First-principles data

| compound | space group | theory | energy of formation [eV per atom] | lab value |
|---|---|---|---|---|
| rutile SnO2 | P42/mnm | rev-vdW-DF2 | -1.8 | formation enthalpy -577.63 kJ/mol (tetragonal, 298 K) |